formula; case; functional; remark; Ir 4f7/2 core-electron binding energy (CEBE) from EF on a scale anchored to one measured line [eV]; Ir 4f7/2 CLS relative to the substrate component [eV]
Ir(111), with a quarter layer of O in fcc hollows (2×2); "surface Ir atom (bonded to H and 9 Ir, and to Al of the adsorbate; 1.1 Å below the adsorbate-free surface's top heavy atom) beside reacted AlHMe2 (split into CH3Al (on Ir and O), H (on Ir) and CH3 (on O)), coverage 0.98 per nm²"; RPBE ΔSCF on r²SCAN+rVV10 geometries; "its lab check passed, but had no case like this; other products may be lower"; 60.56; -0.25